DFT results

[r2SCAN+rVV10] Ca2BiF [P21/c], calculated at 300 K: lattice thermal conductivity = 1.6 W/(m K), isotopically pure lattice thermal conductivity = 1.6 W/(m K), lattice thermal conductivity in 100 nm grains = 1.1 W/(m K), lattice thermal diffusivity = 1.1 mm²/s, isochoric heat capacity = 1.49 MJ/(m³ K), heat capacity weighted anharmonic linewidth percent of frequency = 3.5
[r²SCAN] ZnP [P-1]: mean phonon frequency = 210 cm-1, Debye temperature of the mean phonon frequency = 404 K, widest phonon gap = 68 cm-1, zero point energy = 39.1 meV/atom, isochoric specific heat at 298 K = 0.465 J/(g K)
[HSE06 + spin-orbit coupling] octalithium silicate [P63cm], mobile electrons: Seebeck coefficient at 600 K (doping 1e+18 per cm³) = -525 μV/K, Seebeck coefficient at 600 K (doping 1e+19 per cm³) = -329 μV/K, Seebeck coefficient at 600 K (doping 1e+20 per cm³) = -151 μV/K
[r²SCAN] B2 nickel monoaluminide [Pm-3m], calculated at 600 K (remark: metallic, and in good metals electrons carry most of the heat; by r2SCAN, their part is 130 W/(m K) at 300 K; the lattice part leaves out scattering by electrons, so may be too high): lattice thermal conductivity = 8.3 W/(m K), isotopically pure lattice thermal conductivity = 8.4 W/(m K), lattice thermal conductivity in 100 nm grains = 6.3 W/(m K), lattice thermal diffusivity = 2.4 mm²/s, isochoric heat capacity = 3.42 MJ/(m³ K), heat capacity weighted anharmonic linewidth percent of frequency = 3.3